Computed values

- Co(0001) surface step *Co(acac)2 + *H → *Co(acac) + *Hacac, Hacac: acetylacetone (enol), acac: acetylacetonate: RPBE//rev-vdW-DF2 (remark: only an estimate, as no saddle converged) activation barrier with respect to the separately adsorbed reactants 1.37 eV
- reaction Mo(N(CH3)2)* + O* → Mo(CH3NCH2)* + OH* on Mo(321): RPBE//rev-vdW-DF2 activation barrier with respect to the separately adsorbed reactants 1.46 eV